| Formula | Symmetry | System | Method | Typical distance from Nb to the nearest Nb [Å] | Typical distance from Nb to the nearest Al [Å] | Typical distance from Nb to the nearest Ni [Å] | Typical distance from Al to the nearest Al [Å] | Typical distance from Al to the nearest Ni [Å] | Typical distance from Ni to the nearest Ni [Å] |
|---|---|---|---|---|---|---|---|---|---|
| nickel monoaluminide (NiAl) | Pm-3m | randomly placed Nb atoms on Al sites, 12% Al-site defects, equivalent to 6.1 in every 100 lattice sites, spins initialized ferromagnetically | GGA-PBEsol | 3.60 | 2.87 | 2.53 | 2.84 | 2.47 | 2.82 |